1. NiSi<sub>2</sub> (nickel disilicide) [Fm-3m], slip on (001) with slip vector [100], glide-plane interlayer distance 1.31 Å, biaxially stretched by 2% parallel to the slip plane: r²SCAN slip vector length 5.494 Å
2. InAs (indium(III) arsenide) [F-43m], slip by 1/6[11-2] on the (111) plane, glide set, free-electron concentration of 2×10²⁰ cm⁻³: r²SCAN slip vector length 2.494 Å
3. GaSb (gallium(III) antimonide) [F-43m], slip by 1/2[1-10] on the (111) plane, shuffle set, free-electron concentration of 2×10²⁰ cm⁻³: r²SCAN slip vector length 4.336 Å
4. ZnS (zinc(II) sulfide) [P6<sub>3</sub>mc], slip by 1/3[-1-123] on the (11-22) plane, interplanar spacing 1.22 Å at the slip plane: r²SCAN slip vector length 7.315 Å
5. GaN (gallium(III) nitride) [P6<sub>3</sub>mc], slip by 1/3[-12-10] on the (10-10) plane, slip between atomic layers 1.86 Å apart, 3% tension along the plane normal, energies as enthalpies at fixed normal stress: r²SCAN slip vector length 3.184 Å
6. SiC (carborundum) [P6<sub>3</sub>mc], slip by 1/3[2-1-10] on the (0001) plane, 4H polytype, shuffle set, n = 10×10²⁰ cm⁻³: r²SCAN slip vector length 3.078 Å
7. Ir3Ta [Pm-3m], slip by 1/2[110] on (001), between atomic planes 1.95 Å apart: r²SCAN slip vector length 2.757 Å
8. AlSb (aluminium antimonide) [F-43m], slip by 1/6[11-2] on the (111) plane, glide set, 2% biaxial compressive strain in the slip plane: r²SCAN slip vector length 2.472 Å
9. RuAl (ruthenium monoaluminide) [Pm-3m], slip on (110) with slip vector [001]: r²SCAN slip vector length 2.983 Å
10. Re (rhenium) [P6<sub>3</sub>/mmc], slip by 1/3[-12-10] on the (10-10) plane, stretched by 3% perpendicular to the plane, with the work term for that constant stress included: r²SCAN slip vector length 2.759 Å
11. WSi<sub>2</sub> (tungsten silicide) [I4/mmm], slip by 1/2[1-11] on the (110) plane, glide-plane interlayer distance 2.26 Å, biaxially stretched by 2% parallel to the slip plane: r²SCAN slip vector length 4.605 Å
12. Pb (metallic lead) [Fm-3m], slip by 1/2[1-10] on the (111) plane: r²SCAN slip vector length 3.532 Å